First-principles data

Calculations on FeScSb$_2$O$_6$ (No. 7) with r²SCAN+U+rVV10 yield a D$_{calc}$ of 5.24 g cm⁻³ and an E$_{hull}$ (compound itself excluded from the hull) of 33 meV atom⁻¹.
With r²SCAN, we obtain for NbMn$_4$Rh$_3$ (No. 187) a D$_{calc}$ of 8.91 g cm⁻³, an E$_{hull}$ (compound itself excluded from the hull) of 142 meV atom⁻¹, an E$_{coh}$ per atom of 4.72 eV/atom and an electronic density of states at the Fermi level N(E$_F$) of 0.46 per eV per atom.
Calculations on Ba$_2$SrAl$_2$N$_4$ (No. 2) with r²SCAN yield a D$_{calc}$ of 5.07 g cm⁻³, an E$_{hull}$ (compound itself excluded from the hull) of 16 meV atom⁻¹ and an E$_{coh}$ per atom of 4.71 eV/atom.
With r²SCAN, we obtain for LaYGa2O6 (I41) a D$_{calc}$ of 5.90 g cm⁻³, an E$_{hull}$ (compound itself excluded from the hull) of 16 meV atom⁻¹ and an E$_{coh}$ per atom of 6.06 eV/atom.
Calculations on Ba$_2$ZnZrS$_5$ (No. 62) with r²SCAN yield a D$_{calc}$ of 4.11 g cm⁻³, an E$_{hull}$ (compound itself excluded from the hull) of 62 meV atom⁻¹ and an E$_{coh}$ per atom of 4.78 eV/atom.
With r²SCAN, we obtain for GeRu2O5 (Cmc21) a D$_{calc}$ of 7.15 g cm⁻³, an E$_{hull}$ (compound itself excluded from the hull) of 89 meV atom⁻¹, an E$_{coh}$ per atom of 5.10 eV/atom and an electronic density of states at the Fermi level N(E$_F$) of 0.33 per eV per atom.
With r²SCAN, we obtain for Mn$_2$HgCd (No. 225) a D$_{calc}$ of 9.76 g cm⁻³, an E$_{hull}$ (compound itself excluded from the hull) of 55 meV atom⁻¹, an E$_{coh}$ per atom of 1.94 eV/atom and an electronic density of states at the Fermi level N(E$_F$) of 0.43 per eV per atom.
Calculations on Sc$_6$Ni$_8$Rh$_8$Si$_7$ (No. 225) with r²SCAN yield a D$_{calc}$ of 7.38 g cm⁻³, an E$_{hull}$ (compound itself excluded from the hull) of 0 meV atom⁻¹, an E$_{coh}$ per atom of 5.65 eV/atom and an electronic density of states at the Fermi level N(E$_F$) of 0.57 per eV per atom.